DFT results

With r²SCAN, we obtain for a freestanding [2-1-10]-oriented nanowire, 0.8 nm in diameter, of ruthenium (P63/mmc, #194) (10 atoms in one repeat length) (remark: not checked against measurements; magnetic here, unlike the bulk, perhaps spuriously) an excess energy with respect to bulk at 0 K of 1.420 eV atom⁻¹ and an energy relative to bulk, normalised to the nominal surface area (T = 0 K) of 3.35 J m⁻².

With r²SCAN, we obtain for a freestanding [2-1-10]-oriented nanowire, 1.53 nm in diameter, of osmium (P63/mmc, #194) (36 atoms in one repeat length) (remark: not checked against measurements) an excess energy with respect to bulk at 0 K of 0.866 eV atom⁻¹ and an energy relative to bulk, normalised to the nominal surface area (T = 0 K) of 3.78 J m⁻².

With PBEsol on rescaled r2SCAN geometries, we obtain for an isolated 1.02 nm thick (001) slab of titanium aluminide (P4/mmm, #123) (slab of 5 atomic layers with two Al-terminated surfaces, Miller indices based on the 4-atom cell) (remark: not checked against measurements) an E − E_bulk per atom (0 K, μ of excess atoms set to that of metallic Al) of 0.274 eV atom⁻¹ and an excess energy per unit nominal surface area at 0 K with metallic aluminum as the reference for surplus atoms of 1.40 J m⁻².

With RPBE on rescaled PBEsol geometries, we obtain for a freestanding [100]-oriented nanowire, 1.74 nm in diameter, of cobalt aluminide (Pm-3m, #221) (modeled as a periodic Al30Co30 cell of 60 atoms) (remark: not checked against measurements) an excess energy with respect to bulk at 0 K of 0.372 eV atom⁻¹ and an energy relative to bulk, normalised to the nominal surface area (T = 0 K) of 2.23 J m⁻².

Calculations on a freestanding [110]-oriented nanowire, 0.8 nm in diameter, of niobium arsenide (I41md, #109) (modeled as a periodic Nb7As7 cell of 14 atoms) with RPBE on rescaled r2SCAN geometries (remark: not checked against measurements; partly reconstructed from the ideal cut) yield an excess energy with respect to bulk at 0 K of 0.627 eV atom⁻¹ and an energy relative to bulk, normalised to the nominal surface area (T = 0 K) of 1.12 J m⁻².

Calculations on a freestanding [111]-oriented nanowire, 0.79 nm in diameter, of titanium nitride (Fm-3m, #225) (modeled as a periodic Ti19N19 cell of 38 atoms) with r²SCAN (remark: not checked against measurements; magnetic here, unlike the bulk, perhaps spuriously) yield an excess energy with respect to bulk at 0 K of 0.933 eV atom⁻¹ and an energy relative to bulk, normalised to the nominal surface area (T = 0 K) of 3.12 J m⁻².

Calculations on a freestanding [111]-oriented nanowire, 0.57 nm in diameter, of iridium (Fm-3m, #225) (12 atoms in one repeat length) with PBEsol on rescaled r2SCAN geometries (remark: not checked against measurements) yield an excess energy with respect to bulk at 0 K of 2.181 eV atom⁻¹ and an energy relative to bulk, normalised to the nominal surface area (T = 0 K) of 3.53 J m⁻².

Calculations on an isolated 0.56 nm thick (10-10) slab of palladium silicide (P-62m, #189) (7 atomic layers thick, Pd surface and Si subsurface layers on each side, 0.34 Å apart before relaxation) with PBEsol on rescaled r2SCAN geometries (remark: not checked against measurements) yield an excess energy with respect to bulk at 0 K of 0.546 eV atom⁻¹ and an energy relative to bulk, normalised to the nominal surface area (T = 0 K) of 1.76 J m⁻².

With PBEsol on rescaled r2SCAN geometries, we obtain for an isolated 0.62 nm thick (010) slab of titanium disilicide (Fddd, #70) (thickness of 9 atomic layers, both outermost layers Si, each 0.72 Å from the subsurface Ti layer as cut, lattice parameters ordered a < b < c) (remark: not checked against measurements) an excess energy with respect to bulk at 0 K of 0.596 eV atom⁻¹ and an energy relative to bulk, normalised to the nominal surface area (T = 0 K) of 2.13 J m⁻².

With r²SCAN, we obtain for a free-standing 0.59 nm diameter [001] nanowire of IrSi (Pnma) (12 atoms per repeat, as Ir6Si6) (remark: not checked against measurements; partly reconstructed from the ideal cut; magnetic here, unlike the bulk, perhaps spuriously) an excess energy with respect to bulk at 0 K of 1.500 eV atom⁻¹ and an energy relative to bulk, normalised to the nominal surface area (T = 0 K) of 2.49 J m⁻².

Calculations on an isolated 1.77 nm thick (10-10) slab of tungsten carbide (P-6m2, #187) (14-atomic-layer slab, asymmetrically terminated, topmost layer C) with r²SCAN (remark: not checked against measurements; magnetic here, unlike the bulk, perhaps spuriously) yield an excess energy with respect to bulk at 0 K of 0.289 eV atom⁻¹ and an energy relative to bulk, normalised to the nominal surface area (T = 0 K) of 3.91 J m⁻².

Calculations on an isolated 0.49 nm thick (11-20) slab of molybdenum phosphide (P-6m2, #187) (3-atomic-layer-thick film) with RPBE on rescaled r2SCAN geometries (remark: not checked against measurements) yield an excess energy with respect to bulk at 0 K of 0.742 eV atom⁻¹ and an energy relative to bulk, normalised to the nominal surface area (T = 0 K) of 1.98 J m⁻².

Calculations on an isolated 0.73 nm thick (100) slab of PtAl (P213, #198) (6 atomic layers, both surfaces Al/Pt-terminated and cleaved 0.92 Å above the next Al/Pt layer) with RPBE on rescaled r2SCAN geometries (remark: not checked against measurements) yield an excess energy with respect to bulk at 0 K of 0.310 eV atom⁻¹ and an energy relative to bulk, normalised to the nominal surface area (T = 0 K) of 1.22 J m⁻².

Calculations on an isolated 4.01 nm thick (111) slab of scandium trialuminide (Pm-3m, #221) (17-atomic-layer-thick film) with r²SCAN (remark: not checked against measurements) yield an excess energy with respect to bulk at 0 K of 0.071 eV atom⁻¹ and an energy relative to bulk, normalised to the nominal surface area (T = 0 K) of 1.34 J m⁻².

With RPBE on rescaled r2SCAN geometries, we obtain for an isolated 1.41 nm thick (110) slab of copper dialuminide (I4/mcm, #140) (13-layer slab, Al-terminated on both sides, outermost Al–Al interlayer spacing 1.35 Å before relaxation) (remark: not checked against measurements) an E − E_bulk per atom (0 K, μ of excess atoms set to that of metallic Al) of 0.126 eV atom⁻¹ and an excess energy per unit nominal surface area at 0 K with metallic aluminum as the reference for surplus atoms of 0.95 J m⁻².

Calculations on a freestanding [100]-oriented nanowire, 0.76 nm in diameter, of titanium monosilicide (Pnma, #62) (modeled as a periodic Ti10Si10 cell of 20 atoms) with RPBE on rescaled r2SCAN geometries (remark: not checked against measurements) yield an excess energy with respect to bulk at 0 K of 0.964 eV atom⁻¹ and an energy relative to bulk, normalised to the nominal surface area (T = 0 K) of 1.95 J m⁻².

Calculations on a free-standing 0.44 nm diameter [001] nanowire of WSi2 (I4/mmm) (9 atoms per repeat, as W3Si6) with r²SCAN (remark: not checked against measurements; partly reconstructed from the ideal cut; magnetic here, unlike the bulk, perhaps spuriously) yield an excess energy with respect to bulk at 0 K of 1.810 eV atom⁻¹ and an energy relative to bulk, normalised to the nominal surface area (T = 0 K) of 2.40 J m⁻².

Calculations on a freestanding [110]-oriented nanowire, 0.64 nm in diameter, of platinum (Fm-3m, #225) (6 atoms in one repeat length) with RPBE on rescaled PBEsol geometries (remark: not checked against measurements) yield an excess energy with respect to bulk at 0 K of 0.970 eV atom⁻¹ and an energy relative to bulk, normalised to the nominal surface area (T = 0 K) of 1.60 J m⁻².

Calculations on a freestanding [110]-oriented nanowire, 1.99 nm in diameter, of copper (Fm-3m, #225) (69 atoms in one repeat length) with r²SCAN (remark: not checked against measurements) yield an excess energy with respect to bulk at 0 K of 0.249 eV atom⁻¹ and an energy relative to bulk, normalised to the nominal surface area (T = 0 K) of 1.74 J m⁻².

With r²SCAN, we obtain for a free-standing 1.34 nm thick (110) film of Mo (Im-3m) (6 atomic layers) (remark: not checked against measurements) an excess energy with respect to bulk at 0 K of 0.444 eV atom⁻¹ and an energy relative to bulk, normalised to the nominal surface area (T = 0 K) of 3.03 J m⁻².

With RPBE on rescaled r2SCAN geometries, we obtain for a freestanding [100]-oriented nanowire, 0.83 nm in diameter, of rhodium (Fm-3m, #225) (15 atoms in one repeat length) (remark: not checked against measurements) an excess energy with respect to bulk at 0 K of 1.014 eV atom⁻¹ and an energy relative to bulk, normalised to the nominal surface area (T = 0 K) of 2.39 J m⁻².

With PBEsol on rescaled r2SCAN geometries, we obtain for a freestanding [111]-oriented nanowire, 0.42 nm in diameter, of nickel monoaluminide (Pm-3m, #221) (modeled as a periodic Al3Ni3 cell of 6 atoms) (remark: not checked against measurements) an excess energy with respect to bulk at 0 K of 1.600 eV atom⁻¹ and an energy relative to bulk, normalised to the nominal surface area (T = 0 K) of 2.32 J m⁻².

With PBEsol on rescaled r2SCAN geometries, we obtain for an isolated 0.4 nm thick (010) slab of Ru2Si (Pnma, #62) (2-atomic-layer-thick film) (remark: not checked against measurements) an excess energy with respect to bulk at 0 K of 1.029 eV atom⁻¹ and an energy relative to bulk, normalised to the nominal surface area (T = 0 K) of 2.56 J m⁻².

Calculations on an isolated 3.1 nm thick (111) slab of gold (Fm-3m, #225) (13-atomic-layer-thick film) with RPBE on rescaled r2SCAN geometries (remark: not checked against measurements) yield an excess energy with respect to bulk at 0 K of 0.037 eV atom⁻¹ and an energy relative to bulk, normalised to the nominal surface area (T = 0 K) of 0.51 J m⁻².